[rVV10] AsP [R-3m], sheet, 3 layers (remark: doubtful): vacuum work function = 4.1 eV
[HISS] (10-11)-oriented CaMg3 surface [P6_3/mmc], 7.9 Å film: vacuum work function = 3.5 eV
[r²SCAN+rVV10] CaNiAsN [P4/nmm], (100) surface, 7.3 Å film: vacuum work function = 3.2 eV
[DFT (PBEsol)] (100)-oriented Pd2Ge surface [I4/mmm], 13.9 Å film: vacuum work function = 4.7 eV